{"formula": "CaSc2SiN4", "sg": "Cmcm", "xc": "r2SCAN meta-GGA", "magnitude of e²qQ/h at the Sc site [MHz]": 14.9, "highest ν_NQR(Sc) [MHz]": 3.17, "principal component of the electric field gradient at the silicon site [×10²¹ V/m²]": -3.77, "η of the EFG at Si": 0.07}